First-principles data

## (0 0 1)-oriented tetragonal P₂Ru₄Y surface (P4₂/mnm), 9.4-Å-thick slab
HSE12s results
density of states within about 0.2 eV of the Fermi energy: 0.713 states/eV per atom

## (0 1 0)-oriented monoclinic HfNiSi₂Ta surface (C2/m), 3.8-Å-thick slab
r2SCAN results
surface energy per unit area: 2.45 J/m^2

## ZrSiO4 (I41/amd), Li substituting for Zr, 1 in 6
PBE0 results
calculated width of the largest electronic gap close to EF: 5.099 eV
calculated ε(lowest unoccupied) − ε(highest occupied): 0.000 eV
total magnetization of the cell: 3 Bohr magnetons
maximum site-projected spin moment: 0.390 Bohr magnetons
measured: undoped ZrSiO4 (body-centred tetragonal, I41/amd): band gap 6.5 eV (approximate experimental value)

## (0 0 1)-oriented orthorhombic H₄PtSr surface (Immm), 3.5-Å-thick slab
PET-OMat-S+D3(BJ) (machine-learned potential) results
surface energy per unit area: 0.44 J/m^2

## Sc5In3N8 (P4mm), Pb substituting for In (site 2 of 3), 16.7% Pb
LDA results
remark: doubtful
total magnetization of the cell: 0.000 Bohr magnetons
maximum site-projected spin moment: 0.000 Bohr magnetons

## orthorhombic As₄Ga₄InP (Imm2)
sX-LDA results
calculated Eg^dir: 0.929 eV

## orthorhombic CdHg₂STe₂ (Imm2)
mBEEF results
calculated ε(lowest unoccupied) − ε(highest occupied): 0.000 eV

## cubic Pu₄S₃Se (Pm3̄m)
HSE06 results
maximum site-projected spin moment: 5.065 Bohr magnetons